crystal; space group; method; result
Rb2CdSnIBr5; Pmmm; PBEsol; cell volume per atom 36.5 Å3/atom
WMoFeB₂; Cmmm; r2SCAN; calculated VBM–CBM gap 0.00 eV